Computed values

Within PBEsol+DMFT, MnFe3(110) surface in P4/mmm, no. 123 (7.8 Å slab) is found to have a largest paramagnetic-state d-shell local moment at long times of 3.083 μB and a largest instantaneous d-electron local moment of 3.374 μB.
Within PBEsol+DMFT, Mn on the Hf site (Mn_Hf) (14-fold site) in Hf3GaC in Cmcm, no. 63 (5.56% Mn-doped) is found to have a largest paramagnetic-state d-shell local moment at long times of 2.774 μB and a largest instantaneous d-electron local moment of 3.159 μB.
Within PBEsol+DMFT, Hf on the Ba site (Hf_Ba) in BaLaTi2O6 in P4/mmm, no. 123 (substitution level 1/4) is found to have a largest paramagnetic-state d-shell local moment at long times of 0.247 μB and a largest instantaneous d-electron local moment of 1.285 μB.
Within PBEsol+DMFT, CdCoC2O6 in R-3, no. 148 is found to have a largest paramagnetic-state d-shell local moment at long times of 2.862 μB and a largest instantaneous d-electron local moment of 2.886 μB.
Ni8In in I4/mmm, no. 139 was studied in PBEsol+DMFT, where its largest paramagnetic-state d-shell local moment at long times equals 0.274 μB, its largest instantaneous d-electron local moment equals 1.029 μB and its quasiparticle mass renormalisation equals 2.148.
Mg on the Fe site (Mg_Fe) in D019 Fe3Sn in P6_3/mmc, no. 194 (substitution level 1/18) was studied in PBEsol+DMFT, where its largest paramagnetic-state d-shell local moment at long times equals 1.973 μB and its largest instantaneous d-electron local moment equals 2.419 μB.
MnGa5 in I4/mcm, no. 140 was studied in PBEsol+DMFT, where its largest paramagnetic-state d-shell local moment at long times equals 2.060 μB and its largest instantaneous d-electron local moment equals 2.663 μB.
Within PBEsol+DMFT, Pd9NiSn2 in P4/mmm (remark: not the ground state) is found to have a largest paramagnetic-state d-shell local moment at long times of 0.626 μB and a largest instantaneous d-electron local moment of 1.049 μB.
Mg2NiAg(110) surface in Fm-3m, no. 225 (6.7 Å slab) was studied in PBEsol+DMFT, where its largest paramagnetic-state d-shell local moment at long times equals 0.070 μB, its largest instantaneous d-electron local moment equals 0.844 μB and its quasiparticle mass renormalisation equals 1.147.
L10 CoPt in P4/mmm, no. 123 was studied in PBEsol+DMFT, where its largest paramagnetic-state d-shell local moment at long times equals 1.228 μB and its largest instantaneous d-electron local moment equals 1.784 μB.
HfZr2Fe6Al3 in Immm, no. 71 was studied in PBEsol+DMFT, where its largest paramagnetic-state d-shell local moment at long times equals 0.484 μB, its largest instantaneous d-electron local moment equals 1.736 μB and its quasiparticle mass renormalisation equals 1.569.
Within PBEsol+DMFT, Ba2Nb5O9 in P4/mmm is found to have a largest paramagnetic-state d-shell local moment at long times of 0.137 μB and a largest instantaneous d-electron local moment of 1.551 μB.
Within PBEsol+DMFT, the (10-10) surface of Mg2MnPd3 in P-3m1 (7.6 Å film) (remark: not the ground state) is found to have a largest paramagnetic-state d-shell local moment at long times of 3.925 μB and a largest instantaneous d-electron local moment of 3.974 μB.
Within PBEsol+DMFT, Mn3Ge in P6_3/mmc, no. 194 is found to have a largest paramagnetic-state d-shell local moment at long times of 1.544 μB and a largest instantaneous d-electron local moment of 2.429 μB.
L12 TiPd3 was studied in PBEsol+DMFT, where its largest paramagnetic-state d-shell local moment at long times equals 0.192 μB and its largest instantaneous d-electron local moment equals 1.602 μB.
PbRu2TiO6 in R3, no. 146 was studied in PBEsol+DMFT, where its largest paramagnetic-state d-shell local moment at long times equals 0.788 μB and its largest instantaneous d-electron local moment equals 1.461 μB.